Computed values

BaMgZn2 [Pnma, orthorhombic] was studied in anisotropic Eliashberg theory in r²SCAN, where its Tc within anisotropic Migdal-Eliashberg theory at the r2SCAN level equals 0.8 K. La2ZnSb4 [P-4m2] was studied in anisotropic Eliashberg theory in r²SCAN, where its Tc within anisotropic Migdal-Eliashberg theory at the r2SCAN level equals 1.2 K. Within anisotropic Eliashberg theory in r²SCAN, rock-salt ScC [Fm-3m] is found to have a Tc within anisotropic Migdal-Eliashberg theory at the r2SCAN level of 8.1 K. Within anisotropic Eliashberg theory in r²SCAN, C2Nb2V [R-3m, rhombohedral] is found to have a Tc within anisotropic Migdal-Eliashberg theory at the r2SCAN level of 0.4 K.